First-principles data

* elemental silicon, (O_i–C_Si) defect complex, in its lowest form at each charge: r2SCAN relaxation volume in charge state 0 -13.8 Å3, lower bound over defect orientations of the formation energy change per unit tensile biaxial strain in the (001) plane, defect charge 0 92 meV/%, upper bound over defect orientations of the formation energy change per unit tensile biaxial strain in the (001) plane, defect charge 0 112 meV/%, minimum ∂E_form/∂ε over orientations, uniaxial tension along [110] with lateral relaxation, charge state 0 -6 meV/%, strain derivative of the defect formation energy for uniaxial stress along [110] (tensile strain positive), charge state 0, maximum over defect orientations 103 meV/%